Calculations on ordered Sn0.125Si0.375Ge0.5 (Cm, No. 8) (-0.75% (100) biaxial strain) with r2SCAN yield an energy relative to the unstrained structure of 1.571 meV/atom and an average of the two in-plane principal stresses (tension taken as positive) of -1.460 GPa. With r2SCAN, we obtain for LiAgCl2 (R-3m) (-1% uniaxial strain along [0001]) a unit-cell parameter a of 3.765 Å, a c of 18.75 Å, a theoretical density of 4.019 g cm⁻³, a mean NN distance of 2.637 Å, a shortest bond length from Ag to its first coordination sphere of 2.764 Å and a largest Ag–ligand distance in the first coordination shell of 2.764 Å. With PBE, we obtain for TiMoNi4 (F-43m, No. 216) a magnetic moment per atom of 0.4 μB per atom. With PBE, we obtain for FeZnSb4 (P21/c, No. 14) a magnetic moment per atom of 0.0 μB per atom.